1. a single Mo adatom at a B step (with a triangular microfacet) of Co(0001): transition-state theory on RPBE (remark: the same calculation in r2SCAN+rVV10 missed its lab check on barriers; the search for paths was incomplete; a saddle lies slightly off the traced path; the prefactor is assumed, and may be tenfold off) Γex per path for step descent at 25 °C 2.5e+10 s⁻¹, Γex per path for step descent at 100 °C 6.7e+10 s⁻¹